First-principles data

At the DFT-r2SCAN level, YBaS2 (P6_3/mmc) shows a computed band gap of 0.00 eV.